DFT results

Calculations on ordered Mg0.4Cd0.4Zn0.2S in Imm2, #44 with DFT (r2SCAN) yield a calculated electronic band gap of 2.52 eV.

With PET-OMat-S (machine-learned potential), we obtain for PbSn2Mg2Te5 in I4mm a lowest optical-branch frequency at the BZ center (negative for an imaginary mode) of -31.55 cm^-1.

With r²SCAN+rVV10, we obtain for WTaTe4 in Cmm2, #35 a calculated electronic band gap of 0.00 eV.

Calculations on LiCd2GaSe3S in P1 with hybrid DFT (HSE06) yield a volume per atom of 25.4 Å³/atom.

With PET-OMAD-S (machine-learned potential), we obtain for Y2Zn2Tl in P4/mbm, #127 a bulk modulus B of 63 GPa.

Calculations on MgMnZn2N in P4/mmm, #123 (keeping the MgMnNi2N lattice) with PBEsol+DMFT yield a calculated electronic band gap of 0.00 eV.

In the lab, AgSbS2 (phase not stated) shows a density of 5.2 g/cm³. With DFT (r2SCAN), we obtain for AgSbS2 in R-3m, #166 a ρ_calc of 5.750 g/cm³, an average nearest-neighbor distance ⟨dNN⟩ of 2.767 Å, an a of 3.944 Å, a lattice constant c of 18.89 Å and a d_min(Ag–any atom) of 2.767 Å.

Calculations on Sr4Pd3Sn in Pmm2, #25 with PET-OMat-S (machine-learned potential) yield a volume per atom of 30.2 Å³/atom.

With SCAN+rVV10, we obtain for Mo2TiSe6 in P-31m, #162 a ΔHf of -0.69 eV/atom.

With DFT (r2SCAN), we obtain for Ba5SrTi4O14 in Amm2 a d_max from Ba to its first coordination shell of 2.864 Å.

With DFT-PBEsol, we obtain for Sc3HfN4 in Cmmm, #65 a volume per atom of 11.2 Å³/atom.

Calculations on RhAuCu4 in Pmmm with vdW-DF3-opt1 yield a calculated electronic band gap of 0.00 eV.